Calculated properties

| formula | system | theory | remark | result |
|---|---|---|---|---|
| Si–O bond cleavage in SiH2(OH)–OSiH3 (HSQ cluster model) by H3PO4 in aqueous solution | microsolvated by 3 extra waters, 1 mol/L etchant, associative route | LC-ωPBE-D3(BJ)/SMD//B3LYP-D4 | this method missed its lab check | Gibbs energy barrier at 25 °C (largest rise from the reactants or any minimum reached first) 66.2 kJ/mol; log10 of the Eyring rate per bond in s⁻¹ (25 °C, 1 mol/L of etchant) 1.2 |
| the aqueous cleavage of the Ga-O bond of Ga(OH)2(H2O)-OIn(OH)2(H2O) (a cluster model of an oxide of In, Ga, Zn or Sn, such as IGZO or ITO) by H2O2 (keeping its O-O bond) | 3 further explicit waters, etchant at 1 mol/L, a path on which the metal first binds the new group | ωB97M-V/SMD//B3LYP-D4 | this method missed its lab check; the metal has fewer neighbors than in many solids, so may react far more easily than its film; the metal may hold too few waters; ωB97M-V's barriers on metals are below measured ones; forms with a further bridge, which can be much lower, were left out | Gibbs energy barrier at 25 °C (largest rise from the reactants or any minimum reached first) 38.5 kJ/mol; log10 of the Eyring rate per bond in s⁻¹ (25 °C, 1 mol/L of etchant) 6.1 |
| Si–Si cleavage step involving two HF molecules in aqueous silicon etching (cluster model Si(SiH3)2(OH)-SiH3) | with 3 extra waters treated explicitly, 1 mol L⁻¹ preassembled etchant, via an associative path other than the lowest path identified | PBE0-D3(BJ)/SMD//B3LYP-D4 | this method missed its lab check | Gibbs energy barrier at 25 °C (largest rise from the reactants or any minimum reached first) 112.9 kJ/mol |
| aqueous cleavage of the B-O bond of [B(OH)F2-OSiH3]⁻ (a cluster model of borosilicate glass) by HF with H3O⁺ | 3 further explicit waters, etchant at 1 mol/L, its parts already together, dissociative path | ωB97M-V/SMD//B3LYP-D4 | this method missed its lab check | Gibbs energy barrier at 25 °C (largest rise from the reactants or any minimum reached first) 41.9 kJ/mol; log10 of the Eyring rate per bond in s⁻¹ (25 °C, 1 mol/L of preassociated etchant) 5.4 |
| aqueous SiH3-NHSiH3 + H3O⁺ reaction (acid hydrolysis of the Si–N bond, cluster model of hydrogen-rich nitride or polysilazane) | explicit solvation by 3 further H2O, 1 mol dm⁻³ etchant, associative mechanism as an alternative to the lowest route found | PBE0-D3(BJ)/SMD//B3LYP-D4 | this method missed its lab check; rough, as a constrained structure stands in for a saddle; ωB97M-V's Si-N barriers are far below those from measured etch rates | Gibbs energy barrier at 25 °C (largest rise from the reactants or any minimum reached first) 38.2 kJ/mol |
| SiH3–NHSiH3 + HF/H3O⁺ reaction in water (Si–N cleavage, cluster model of H-rich nitride or polysilazane) | associative reaction path, 1 M etchant as a preformed complex, 3 added explicit waters | LC-ωPBE-D3(BJ)/SMD//B3LYP-D4 | this method missed its lab check; ωB97M-V's Si-N barriers are far below those from measured etch rates | Gibbs energy barrier at 25 °C (largest rise from the reactants or any minimum reached first) 27.9 kJ/mol; log10 of the Eyring rate per bond in s⁻¹ (25 °C, 1 mol/L of preassociated etchant) 7.9 |
| aqueous cleavage of the Zn-O bond of Zn(OH)(H2O)2-OIn(OH)2(H2O) (a cluster model of an oxide of In, Ga, Zn or Sn, such as IGZO or ITO) by oxalic acid | explicit solvation by 3 extra H2O, etchant conc. 1 M, alternate mechanism to the lowest found, via initial addition of the new ligand to the metal | LC-ωPBE-D3(BJ)/SMD//B3LYP-D4 | this method missed its lab check; the vibrations don't confirm a saddle; the metal has fewer neighbors than in many solids, so may react far more easily than its film; the metal may hold too few waters; ωB97M-V's barriers on metals are below measured ones; forms with a further bridge, which can be much lower, were left out | Gibbs energy barrier at 25 °C (largest rise from the reactants or any minimum reached first) 41.1 kJ/mol |
| breaking of the silicon-silicon bond in SiHF2-SiH3 (a molecular model of silicon) by the OH⁻ ion in water | microsolvated by 3 extra waters, 1 mol/L etchant, associative route | ωB97M-V/SMD//B3LYP-D4 | this method missed its lab check | Gibbs energy barrier at 25 °C (largest rise from the reactants or any minimum reached first) 46.4 kJ/mol; log10 of the Eyring rate per bond in s⁻¹ (25 °C, 1 mol/L of etchant) 4.7 |
| H3O⁺-assisted cleavage of the Si–N bond by HF in water for the Si(NH2)3-NHSi(CH3)3 cluster model of SiCN | 3 further explicit waters, etchant at 1 mol/L, its parts already together, a second alternative to the lowest path found, associative path | r2SCAN-D4/SMD//B3LYP-D4 | this method missed its lab check; ωB97M-V's Si-N barriers are far below those from measured etch rates | Gibbs energy barrier at 25 °C (largest rise from the reactants or any minimum reached first) 49.4 kJ/mol |
| the aqueous oxidation of the Si-Ge bond of SiF3-GeH3 (a cluster model of SiGe) by peracetic acid | 3 further explicit waters, etchant at 1 mol/L, an alternative to the lowest path found, multistep oxidation | ωB97M-V/C-PCM//B3LYP-D4 | this method missed its lab check; ωB97M-V's barriers for Ge and SiGe are far above those from measured etch rates | Gibbs energy barrier at 25 °C (largest rise from the reactants or any minimum reached first) 65.6 kJ/mol |
| aqueous etch step in which acetic acid breaks the In-O bond of the In2O3 model cluster In(OH)2(H2O)-OIn(OH)2(H2O) | 3 additional explicit waters, etchant concentration 1 mol/L, via initial coordination of the entering group to the metal | PBE0-D3(BJ)/SMD//B3LYP-D4 | this method missed its lab check; the metal has fewer neighbors than in many solids, so may react far more easily than its film; the metal may hold too few waters; ωB97M-V's barriers on metals are below measured ones; forms with a further bridge, which can be much lower, were left out | Gibbs energy barrier at 25 °C (largest rise from the reactants or any minimum reached first, even off the path) 39.7 kJ/mol; log10 of the Eyring rate per bond in s⁻¹ (25 °C, 1 mol/L of etchant) 5.8 |
| Si nitride Si-N scission by HF (Si(NH2)3-NHSiF3 cluster, aqueous phase) | explicit solvation by 3 further H2O, 1 mol dm⁻³ etchant, associative mechanism as an alternative to the lowest route found | PBE0-D3(BJ)/SMD//B3LYP-D4 | this method missed its lab check; ωB97M-V's Si-N barriers are far below those from measured etch rates | Gibbs energy barrier at 25 °C (largest rise from the reactants or any minimum reached first) 91.1 kJ/mol |
| reaction of HBr with InCl2(H2O)–SbH2 (model compound for InSb) that cleaves the In–Sb linkage in aqueous solution | alternative to the lowest reaction path found, bond from metal to entering group formed first, 3 extra explicit waters, c(etchant) = 1 mol/L, etchant fragments already together | ωB97M-V/SMD//B3LYP-D4 | this method missed its lab check; the metal has fewer neighbors than in many solids, so may react far more easily than its film; the metal may hold too few waters; ωB97M-V's barriers on metals are below measured ones | Gibbs energy barrier at 25 °C (largest rise from the reactants or any minimum reached first) 97.5 kJ/mol |
| wet-etch step in which HF in water breaks the Si-H bond of Si(OH)3-H | explicit solvation by 3 further H2O, 1 mol dm⁻³ etchant, associative mechanism as an alternative to the lowest route found | DLPNO-CCSD(T)/CBS//B3LYP-D4 plus ωB97M-V/SMD solvation | this method missed its lab check | Gibbs energy barrier at 25 °C (largest rise from the reactants or any minimum reached first) 82.7 kJ/mol |
| the aqueous cleavage of the Si-H bond of SiH(SiH3)2-H (a cluster model of silicon) by OH⁻ | 4 further explicit waters, etchant at 1 mol/L, associative path | ωB97M-V/C-PCM//B3LYP-D4 | this method missed its lab check | Gibbs energy barrier at 25 °C (largest rise from the reactants or any minimum reached first) 69.0 kJ/mol; log10 of the Eyring rate per bond in s⁻¹ (25 °C, 1 mol/L of etchant) 0.7 |
| cleavage of the Hf-O bond in HfF3-OSi(OH)3 (a model cluster for Hf silicate) by aqueous HF | explicit solvation by 3 extra H2O, etchant conc. 1 M, alternate mechanism to the lowest found, via initial addition of the new ligand to the metal | ωB97M-V/SMD//B3LYP-D4 | this method missed its lab check; the metal has fewer neighbors than in many solids, so may react far more easily than its film; the metal may hold too few waters; ωB97M-V's barriers on metals are below measured ones; forms with a further bridge, which can be much lower, were left out | Gibbs energy barrier at 25 °C (largest rise from the reactants or any minimum reached first) 50.2 kJ/mol |